monoclinic P2S5 (phosphorus pentasulfide) in C2/c, Se at the S position (site 2 of 3), 1 out of 40 by HSE06+D3 → lattice constant a 12.52 Å, lattice constant b 6.544 Å, lattice constant c 9.754 Å, mean distance from the doped site to its nearest neighbour 2.051 Å, change in volume per atom 0.460 %
BaFeCoP2 in I-4m2, neutral Co-on-Fe antisite, 25-atom cell by TM → density of states within about 0.4 eV of the Fermi level 0.610 states/eV per atom
tetragonal MnFeCoNi intermetallic in I-4m2, (100) facet, t_film = 3.5 Å by HSE06 hybrid DFT → density of states within about 0.2 eV of the Fermi level 0.159 states/eV per atom, spin polarisation near the Fermi level 59.81 %, largest spin moment on one atom 4.224 μB
monoclinic lanthanum silver fluoride La2AgF8 in C2/m, Ba at the La position, 1 out of 6 by MS1 (remark: doubtful: it includes the strain energy of another functional's geometry) → substitution energy 4.3 eV
rhombohedral CdS3Se3Zn5 in R3, neutral S vacancy (site 1 of 3), 24 atoms per supercell, pure elements as reference by HSE06 hybrid DFT → formation energy 3.9 eV
Ni8SnAs2 in P-1, (100) surface, 12.3 Å film by r2SCAN meta-GGA → density of states within about 0.2 eV of the Fermi level 0.677 states/eV per atom
tetragonal TiMn2Ga5 intermetallic in I4/mmm, (100) facet, t_film = 3.8 Å by r2SCAN meta-GGA → density of states within about 0.2 eV of the Fermi level 0.549 states/eV per atom, spin polarisation near the Fermi level -17.88 %, largest spin moment on one atom 4.199 μB
trigonal platinum titanium niobium sulfide PtTiNb2S8 in P3m1, neutral Pt-on-S antisite defect (site 5 of 8), 36 atoms/cell by PBEsol+DMFT → largest lasting moment of a d shell in the paramagnet 0.246 μB, largest instantaneous moment of a d shell 1.681 μB
rhombohedral Mg3Ag2Al7 intermetallic in R-3m, Si at the Al position (7-fold site), 1 out of 28 by optB88-vdW (remark: doubtful: it includes the strain energy of another functional's geometry) → substitution energy 0.4 eV
tetragonal AlAsIn2Sb2 in I-4m2 by r2SCAN meta-GGA → lattice constant a 4.440 Å, lattice constant c 18.83 Å
rhombohedral MnNi3Se3Te in R3m by MACE-MPA-0 (machine-learned potential) → transverse speed of sound in a polycrystal 1.638 km/s, elastic Debye temperature 200.7 K
(11-20) rhombohedral InSSeZr surface in R3m, t_film = 5.4 Å by r2SCAN+SOC → surface energy 0.5 J/m2
rhombohedral Ti2AgAl3 intermetallic in R-3m by r2SCAN+SOC (remark: doubtful) → largest spin moment on one atom 0.699 μB
monoclinic CdCu2GeSTe3 in Cm, Br at the Te position (site 1 of 2), 1 out of 12 by r2SCAN meta-GGA → substitution energy 0.1 eV
trigonal Mg3Pd4In2 intermetallic in P-3m1, neutral In vacancy, 36 atoms/cell by HSE06 hybrid DFT → density of states within about 0.4 eV of the Fermi level 0.296 states/eV per atom
tetragonal scandium manganese silver carbide Sc2MnAgC in P4/mmm by WC (remark: not the ground state) → density of states within about 0.4 eV of the Fermi level 0.769 states/eV per atom, spin polarisation near the Fermi level -24.88 %, largest spin moment on one atom 2.632 μB
monoclinic Al5GeIn6P10Sb2 in Cm, two dopants in close proximity by r2SCAN meta-GGA → density of states within about 0.4 eV of the Fermi level 0.111 states/eV per atom
cubic HfPdCuIn intermetallic in F-43m, Au at the Pd position, 1 out of 8 by MS-B86bl → density of states within about 0.4 eV of the Fermi level 0.353 states/eV per atom
(010) orthorhombic mercury zinc telluride HgZn2Te3 surface in Imm2, t_film = 6.6 Å by DFT-LDA → electron affinity 3.8 eV
monoclinic Y2Se3 (yttrium(III) selenide) in C2/c, (010) facet, t_film = 6.0 Å by SevenNet-0+D3(BJ) (machine-learned potential) (remark: doubtful) → surface energy 0.7 J/m2
cubic Ta2MoFe intermetallic in Fm-3m by HSE06 hybrid DFT (remark: doubtful: it includes the strain energy of another functional's geometry) → formation energy 0.1 eV/atom
monoclinic Cd2S5Se3Te2Zn8 in C2 by r2SCAN meta-GGA → hole mass (harmonic mean over directions) 0.513 m_e, energy of mixing from CdZn4Se4Te and CdZn4S4Te in the Imm2 structure 6.635 meV/atom
Pd2PtGe2 in Cmc21, (010) surface, 20.4 Å film by DFT (PBEsol) → work function 4.6 eV
tetragonal Ti3Ni5 intermetallic in P4/mmm, (110) facet, t_film = 8.7 Å by r2SCAN meta-GGA → surface energy 2.0 J/m2